Computed values

Ba2GaHP4O14 (P-1) was studied in r²SCAN, where its elastic stiffness constant C45 equals -4.5 GPa, its elastic stiffness constant C46 equals -6.6 GPa and its elastic stiffness constant C56 equals -14.2 GPa.